Relaxed structures from a DFT study of the reaction O-H* + O-Fe(C5H5)* → (O)2Fe* + CpH (later ligand exchange; following O-H* + FeCp2 → O-Fe(C5H5)* + CpH; the grafted Fe is bonded to one O and one OH of the surface) on amorphous SiO2 with 4.1 OH per nm²

They can include metastable forms and reference structures, such as a clean host or a free molecule. Learned potentials proposed many of the starting structures, and made any amorphous part.

A slab (FeH10O60Si29), relaxed in r2SCAN+rVV10 with the first 34 atoms held:
100
Lattice="12.0481 0 0 -0.1842 12.0409 0 0 0 25" pbc="T T F"
H 6.495 8.504 6
H 1.397 2.37 6.221
H 5.891 4.253 6.189
H 11.44 11.547 6.236
O 0.269 11.59 6.618
O 0.771 2.226 6.933
O 8.161 3.645 7.092
H 10.634 4.226 7.212
Si 6.606 3.958 7.436
Si 6.571 8.685 7.449
Si 0.771 0.764 7.654
O 7.192 10.182 7.744
H 2.94 4.14 7.884
Si 9.444 3.98 8.027
O 5.941 2.668 8.148
O 7.549 7.546 8.092
O 5.076 8.57 8.086
O 2.237 0.405 8.21
O 6.488 5.182 8.481
O 9.145 0.083 8.704
O 11.695 0.874 8.784
O 9.067 5.368 8.81
O 3.884 10.753 8.875
O 9.703 2.679 8.951
Si 7.654 6.183 8.968
Si 7.948 10.878 9
Si 3.326 0.06 9.346
Si 10.2 1.178 9.301
Si 4.285 9.267 9.312
O 8.806 9.659 9.647
O 2.968 8.441 9.835
O 6.863 11.426 10.101
O 5.329 9.28 10.562
O 2.308 11.819 10.685
Si 3.016 4.294 9.329
O 3.007 5.889 9.475
O 4.471 1.168 9.666
Si 5.368 2.521 9.669
O 4.385 3.752 9.985
O 1.817 3.571 10.153
O 7.325 6.393 10.542
Si 2.849 7.025 10.58
O 6.534 2.673 10.801
O 10.391 1.098 10.896
Si 9.176 9.463 11.222
O 1.406 6.783 11.289
O 10.68 9.934 11.513
O 11.742 3.29 11.555
O 4.115 7.052 11.602
Si 1.307 3.29 11.664
O 8.986 7.948 11.707
Si 7.123 11.529 11.709
O 9.083 3.207 11.764
O 8.025 0.9 11.9
Si 10.474 2.362 11.906
Si 4.967 8.413 11.92
Si 7.644 2.459 11.966
Si 7.647 7.065 11.974
Si 1.996 0.257 12.137
O 8.173 10.377 12.108
O 1.926 1.889 12.228
O 0.334 11.717 12.32
O 6.414 8.01 12.461
O 1.708 4.545 12.646
Si 1.183 6.086 12.738
Si 11.48 10.483 12.796
O 5.906 11.494 12.787
O 4.032 9.293 12.896
O 7.899 6.076 13.219
O 11.701 6.094 13.314
O 0.29 9.225 13.342
O 2.717 11.595 13.282
O 10.763 1.792 13.389
O 7.196 2.726 13.496
O 1.983 7.092 13.742
O 10.506 11.129 13.932
Si 3.375 10.287 13.989
Si 10.344 0.614 14.407
Si 1.202 8.375 14.387
Si 5.933 11.449 14.447
O 8.738 0.673 14.536
Si 11.092 6.602 14.745
O 9.664 7.283 14.674
Si 7.596 1.834 14.817
Si 8.128 6.641 14.762
H 7.983 10.713 14.761
O 2.31 9.436 14.9
O 7.085 10.408 14.939
H 7.084 8.69 14.998
O 4.534 10.836 14.957
O 6.299 0.884 15.091
O 7.066 7.742 15.213
O 0.135 7.639 15.402
O 10.867 5.198 15.678
O 11.135 0.98 15.776
H 11.657 4.654 15.787
O 8.105 5.513 15.878
O 8.188 2.712 16.008
Fe 9.192 4.154 16.202
H 11.117 0.352 16.5

A slab (FeH10O60Si29, net moment 4 μB), relaxed in r2SCAN+rVV10 with the first 34 atoms held:
100
Lattice="12.0481 0 0 -0.1842 12.0409 0 0 0 25" pbc="T T F"
H 6.495 8.504 6
H 1.397 2.37 6.221
H 5.891 4.253 6.189
H 11.44 11.547 6.236
O 0.269 11.59 6.618
O 0.771 2.226 6.933
O 8.161 3.645 7.092
H 10.634 4.226 7.212
Si 6.606 3.958 7.436
Si 6.571 8.685 7.449
Si 0.771 0.764 7.654
O 7.192 10.182 7.744
H 2.94 4.14 7.884
Si 9.444 3.98 8.027
O 5.941 2.668 8.148
O 7.549 7.546 8.092
O 5.076 8.57 8.086
O 2.237 0.405 8.21
O 6.488 5.182 8.481
O 9.145 0.083 8.704
O 11.695 0.874 8.784
O 9.067 5.368 8.81
O 3.884 10.753 8.875
O 9.703 2.679 8.951
Si 7.654 6.183 8.968
Si 7.948 10.878 9
Si 3.326 0.06 9.346
Si 10.2 1.178 9.301
Si 4.285 9.267 9.312
O 8.806 9.659 9.647
O 2.968 8.441 9.835
O 6.863 11.426 10.101
O 5.329 9.28 10.562
O 2.308 11.819 10.685
Si 3.009 4.292 9.33
O 2.998 5.887 9.472
O 4.472 1.168 9.667
Si 5.368 2.523 9.675
O 4.379 3.751 9.985
O 1.806 3.574 10.155
O 7.324 6.405 10.539
Si 2.851 7.023 10.579
O 6.521 2.677 10.825
O 10.385 1.097 10.897
Si 9.186 9.467 11.218
O 1.411 6.786 11.296
O 10.693 9.938 11.497
O 11.735 3.28 11.576
O 4.124 7.044 11.592
Si 1.302 3.289 11.669
O 8.992 7.954 11.708
Si 7.123 11.52 11.708
O 9.071 3.201 11.781
O 8.012 0.896 11.902
Si 10.462 2.354 11.916
Si 4.965 8.41 11.915
Si 7.631 2.452 11.994
Si 7.649 7.078 11.97
Si 2.003 0.261 12.138
O 8.189 10.382 12.107
O 1.932 1.891 12.229
O 0.339 11.723 12.322
O 6.414 8.02 12.464
O 1.705 4.544 12.649
Si 1.188 6.087 12.744
Si 11.496 10.477 12.783
O 5.901 11.456 12.778
O 4.006 9.281 12.878
O 7.902 6.088 13.21
O 11.708 6.105 13.325
O 0.312 9.214 13.309
O 2.727 11.6 13.282
O 10.738 1.775 13.401
O 7.207 2.693 13.537
O 1.992 7.087 13.752
O 10.525 11.104 13.931
Si 3.37 10.279 13.979
Si 10.325 0.578 14.403
Si 1.209 8.38 14.378
Si 5.929 11.402 14.436
O 8.719 0.6 14.515
O 9.674 7.236 14.716
H 7.98 10.68 14.743
Si 8.122 6.627 14.763
Si 11.123 6.601 14.771
Si 7.587 1.766 14.851
O 2.304 9.444 14.898
O 7.087 10.365 14.924
H 7.086 8.681 14.999
O 4.537 10.788 14.953
O 6.275 0.83 15.084
O 7.078 7.735 15.228
O 0.144 7.67 15.406
O 11.001 5.205 15.728
O 11.088 0.973 15.782
O 8.083 5.446 15.81
H 11.835 4.738 15.86
Fe 9.21 4.054 16.01
O 8.148 2.569 16.091
H 10.986 0.399 16.543

A slab (FeH10O60Si29, net moment 4 μB), relaxed in r2SCAN+rVV10 with the first 34 atoms held:
100
Lattice="12.0481 0 0 -0.1842 12.0409 0 0 0 25" pbc="T T F"
H 6.495 8.504 6
H 1.397 2.37 6.221
H 5.891 4.253 6.189
H 11.44 11.547 6.236
O 0.269 11.59 6.618
O 0.771 2.226 6.933
O 8.161 3.645 7.092
H 10.634 4.226 7.212
Si 6.606 3.958 7.436
Si 6.571 8.685 7.449
Si 0.771 0.764 7.654
O 7.192 10.182 7.744
H 2.94 4.14 7.884
Si 9.444 3.98 8.027
O 5.941 2.668 8.148
O 7.549 7.546 8.092
O 5.076 8.57 8.086
O 2.237 0.405 8.21
O 6.488 5.182 8.481
O 9.145 0.083 8.704
O 11.695 0.874 8.784
O 9.067 5.368 8.81
O 3.884 10.753 8.875
O 9.703 2.679 8.951
Si 7.654 6.183 8.968
Si 7.948 10.878 9
Si 3.326 0.06 9.346
Si 10.2 1.178 9.301
Si 4.285 9.267 9.312
O 8.806 9.659 9.647
O 2.968 8.441 9.835
O 6.863 11.426 10.101
O 5.329 9.28 10.562
O 2.308 11.819 10.685
Si 3.006 4.292 9.331
O 3.004 5.889 9.454
O 4.471 1.163 9.659
Si 5.365 2.515 9.673
O 4.375 3.743 9.988
O 1.792 3.6 10.161
O 7.309 6.462 10.517
Si 2.861 7.018 10.567
O 6.514 2.62 10.829
O 10.33 1.094 10.905
Si 9.21 9.483 11.209
O 1.419 6.791 11.283
O 10.693 10.019 11.482
O 11.714 3.265 11.568
O 4.151 7.015 11.562
Si 1.284 3.306 11.674
O 9.017 7.973 11.723
Si 7.093 11.471 11.706
O 9.012 3.157 11.814
Si 10.43 2.352 11.934
Si 7.667 7.098 11.949
Si 4.968 8.394 11.911
Si 2.021 0.282 12.145
O 7.916 0.847 12.083
Si 7.572 2.423 12.053
O 8.193 10.364 12.101
O 1.954 1.918 12.218
O 0.342 11.794 12.385
O 6.411 7.978 12.51
O 1.68 4.569 12.653
Si 1.182 6.123 12.742
O 5.848 11.223 12.701
O 3.935 9.226 12.831
Si 11.422 10.59 12.806
O 8.001 5.974 13.042
O 11.717 6.153 13.347
O 0.219 9.315 13.34
O 2.783 11.62 13.263
O 10.718 1.808 13.418
O 7.068 2.741 13.563
O 1.953 7.169 13.735
Si 3.374 10.262 13.945
O 10.354 11.221 13.874
H 7.953 10.178 14.277
Si 1.161 8.471 14.353
Si 5.967 11.193 14.357
Si 10.275 0.688 14.488
Si 8.458 5.942 14.59
O 9.705 6.962 14.845
O 6.182 0.662 14.879
O 8.733 0.966 14.857
Si 7.324 1.794 14.909
O 9.012 4.401 14.885
Si 11.262 6.571 14.87
O 2.265 9.512 14.874
O 7.188 10.267 14.854
O 4.583 10.605 14.932
H 9.868 4.34 15.342
O 0.131 7.8 15.422
O 7.248 6.133 15.621
O 11.236 0.916 15.775
O 11.393 5.28 15.87
H 0.207 4.897 16.046
Fe 7.125 4.413 16.22
O 7.133 2.624 16.257
H 11.044 0.428 16.576
